HfVTi2O8 (Cmmm) by SevenNet-l3i5 (machine-learned potential) => volume 11.1 Å³ per atom
Cu3Au-type Cu3Pt by DFT-PBE => bulk modulus 165 GPa
lithium osmate (R-3c, #167), -1.5% biaxial strain in the (0001) plane by DFT-PBEsol => density of states within about 0.2 eV of the Fermi level 0.565 states/eV per atom, energy relative to the unstrained cell 4.175 meV/atom, mean in-plane stress, positive in tension -4.587 GPa
InGa3Se4 (P3m1, #156), -1.2% uniaxial strain along [11-20] by PBE+D3(BJ) => lattice constant a 3.829 Å, lattice constant c 16.12 Å, density 5.231 g/cm³, mean distance to the nearest neighbour 2.508 Å, shortest distance from Ga to its first shell of neighbours 2.446 Å, longest distance from Ga to its first shell of neighbours 2.618 Å